Task: estimate the r2SCAN result for Tl2Ti2O7 (space group Fd-3m, no. 227).
Answer: incompressibility 181 GPa